Computed values

With DFT-r2SCAN, we obtain for KGd4O2N3 (P63/mmc, #194) (remark: the magnetic order is undecided) a magnetic moment of 2.80 μ_B/atom.
With DFT-PBE, we obtain for LuIr3Be2 (P6/mmm, #191) a formation energy of -0.63 eV/atom.
With DFT-r2SCAN, we obtain for CsTiTe2 (C2/m, #12) a density ρ of 5.27 g/cc, an energy relative to competing phases of 100 meV per atom, an E_coh per atom of 3.49 eV/atom and a density of states at the Fermi level of 0.09 per eV per atom.
With r2SCAN+U, we obtain for LiY5Mo2O12 (Cm, #8) a density ρ of 5.47 g/cc and an energy relative to competing phases of 3 meV per atom.
Calculations on Ba3Th2O7 (I4/mmm, #139) with DFT-HSE06 yield a formation energy of -3.23 eV/atom.
Calculations on Cr2RhO4 (Fd-3m, #227) with r2SCAN+U yield a formation energy of -1.75 eV/atom.
Calculations on LaNi4Rh (Cmmm, #65) with DFT-r2SCAN yield a formation energy of -0.29 eV/atom.
With DFT-r2SCAN, we obtain for CeNiC2 (Amm2, #38) a density ρ of 7.02 g/cc, an energy relative to competing phases of -46 meV per atom, an E_coh per atom of 6.30 eV/atom and a density of states at the Fermi level of 0.45 per eV per atom.